At the DFT-r2SCAN level, LaSc₂Al in P4/mmm shows a L* (CIELAB colour) of 83, an a* (CIELAB colour) of 1, a color parameter b* of -2 and a CIELAB chroma of 2.

According to r2SCAN+rVV10, RbGa₂Bi₂ in I4/mmm has a L* (CIELAB colour) of 71, an a* (CIELAB colour) of 2, a color parameter b* of -1 and a CIELAB chroma of 3.

According to DFT-r2SCAN, Sc₅Ag₄Au in P4/mmm has a L* (CIELAB colour) of 64, an a* (CIELAB colour) of 12, a color parameter b* of -4 and a CIELAB chroma of 12.

At the DFT-r2SCAN level, Pd₂AuSn₄ in C2/m shows a L* (CIELAB colour) of 86, an a* (CIELAB colour) of 0.00, a color parameter b* of 3 and a CIELAB chroma of 3.

At the DFT-r2SCAN level, V₂Rh₅Pt₅ in C2/m shows a L* (CIELAB colour) of 89, an a* (CIELAB colour) of 0.00, a color parameter b* of 0.00 and a CIELAB chroma of 0.00.

According to DFT-r2SCAN, Y₂TaPt₉ in P4/mmm has a L* (CIELAB colour) of 82, an a* (CIELAB colour) of -2, a color parameter b* of -1 and a CIELAB chroma of 2.

According to r2SCAN+rVV10, Y₈GaTe₄S₃ in R3̄m has a L* (CIELAB colour) of 63, an a* (CIELAB colour) of 8, a color parameter b* of 3 and a CIELAB chroma of 9.

At the DFT-r2SCAN level, SrCu2Ga in Pmmn shows a L* (CIELAB colour) of 86, an a* (CIELAB colour) of 0.00, a color parameter b* of 9 and a CIELAB chroma of 9.